Simulation summary

At the binary-encounter-Bethe (BEB) theory on Hartree-Fock orbitals with an ωB97M-V threshold level, gaseous Hf(NEtMe) (name: (ethylmethylamido)hafnium) (remark: not checked against measurements; Hartree-Fock's electronic state may differ from DFT's) shows a total electron impact ionisation cross-section at 50 eV of 16.2 Å², a total electron impact ionisation cross-section at 70 eV of 16.5 Å², a total electron impact ionisation cross-section at 100 eV of 15.6 Å², a total electron impact ionisation cross-section at 200 eV of 12.0 Å², a total electron impact ionisation cross-section at 500 eV of 6.91 Å² and a total electron impact ionisation cross-section at 1000 eV of 4.16 Å².

According to binary-encounter-Bethe (BEB) theory on Hartree-Fock orbitals with an ωB97M-V threshold, gaseous W(NO) (name: nitrosyltungsten) (remark: not checked against measurements; Hartree-Fock's electronic state may differ from DFT's; a ground state's spin is unsure; spin-contaminated) has a total electron impact ionisation cross-section at 50 eV of 8.33 Å², a total electron impact ionisation cross-section at 70 eV of 8.69 Å², a total electron impact ionisation cross-section at 100 eV of 8.47 Å², a total electron impact ionisation cross-section at 200 eV of 6.84 Å², a total electron impact ionisation cross-section at 500 eV of 4.11 Å² and a total electron impact ionisation cross-section at 1000 eV of 2.52 Å².

According to binary-encounter-Bethe (BEB) theory on Hartree-Fock orbitals with an ωB97M-V threshold, gaseous Mo(NtBu)2(NH2) (name: amidobis(tert-butylimido)molybdenum) (remark: not checked against measurements; Hartree-Fock's electronic state may differ from DFT's) has a total electron impact ionisation cross-section at 50 eV of 29.4 Å², a total electron impact ionisation cross-section at 70 eV of 31.5 Å², a total electron impact ionisation cross-section at 100 eV of 30.9 Å², a total electron impact ionisation cross-section at 200 eV of 24.8 Å², a total electron impact ionisation cross-section at 500 eV of 14.6 Å² and a total electron impact ionisation cross-section at 1000 eV of 8.90 Å².

At the binary-encounter-Bethe (BEB) theory on Hartree-Fock orbitals with an ωB97M-V threshold level, gaseous TaO(NH2) (name: amidooxotantalum) (remark: not checked against measurements; Hartree-Fock's electronic state may differ from DFT's; spin-contaminated) shows a total electron impact ionisation cross-section at 50 eV of 8.61 Å², a total electron impact ionisation cross-section at 70 eV of 8.98 Å², a total electron impact ionisation cross-section at 100 eV of 8.71 Å², a total electron impact ionisation cross-section at 200 eV of 6.99 Å², a total electron impact ionisation cross-section at 500 eV of 4.17 Å² and a total electron impact ionisation cross-section at 1000 eV of 2.55 Å².

According to binary-encounter-Bethe (BEB) theory on Hartree-Fock orbitals with an ωB97M-V threshold, gaseous TaCl(OMe) (name: chloro(methoxo)tantalum) (remark: not checked against measurements; Hartree-Fock's electronic state may differ from DFT's; a ground state's spin is unsure; spin-contaminated) has a total electron impact ionisation cross-section at 50 eV of 11.9 Å², a total electron impact ionisation cross-section at 70 eV of 12.4 Å², a total electron impact ionisation cross-section at 100 eV of 12.0 Å², a total electron impact ionisation cross-section at 200 eV of 9.52 Å², a total electron impact ionisation cross-section at 500 eV of 5.59 Å² and a total electron impact ionisation cross-section at 1000 eV of 3.39 Å².

At the binary-encounter-Bethe (BEB) theory on Hartree-Fock orbitals with an ωB97M-V threshold level, gaseous Zn(MeCp) (name: (methylcyclopentadienyl)zinc) (remark: not checked against measurements) shows a total electron impact ionisation cross-section at 50 eV of 15.6 Å², a total electron impact ionisation cross-section at 70 eV of 16.4 Å², a total electron impact ionisation cross-section at 100 eV of 15.9 Å², a total electron impact ionisation cross-section at 200 eV of 12.8 Å², a total electron impact ionisation cross-section at 500 eV of 7.78 Å² and a total electron impact ionisation cross-section at 1000 eV of 4.82 Å².

At the binary-encounter-Bethe (BEB) theory on Hartree-Fock orbitals with an ωB97M-V threshold level, gaseous ZrOCl (name: chlorooxozirconium) (remark: not checked against measurements; Hartree-Fock's electronic state may differ from DFT's) shows a total electron impact ionisation cross-section at 50 eV of 8.75 Å², a total electron impact ionisation cross-section at 70 eV of 9.15 Å², a total electron impact ionisation cross-section at 100 eV of 8.88 Å², a total electron impact ionisation cross-section at 200 eV of 7.07 Å², a total electron impact ionisation cross-section at 500 eV of 4.17 Å² and a total electron impact ionisation cross-section at 1000 eV of 2.54 Å².

According to binary-encounter-Bethe (BEB) theory on Hartree-Fock orbitals with an ωB97M-V threshold, gaseous Si2 (name: disilicon) (remark: not checked against measurements) has a total electron impact ionisation cross-section at 50 eV of 9.02 Å², a total electron impact ionisation cross-section at 70 eV of 8.44 Å², a total electron impact ionisation cross-section at 100 eV of 7.40 Å², a total electron impact ionisation cross-section at 200 eV of 5.09 Å², a total electron impact ionisation cross-section at 500 eV of 2.68 Å² and a total electron impact ionisation cross-section at 1000 eV of 1.56 Å².